With PBE, we obtain for TiGe [F-43m] (on the lattice of SnGe) a compression modulus of 27 GPa.

With PBEsol, we obtain for WMoN2 [P3m1] (at 2 GPa) a mean density of states in a window of roughly ±0.2 eV centred on E_F of 0.335 states/eV per atom.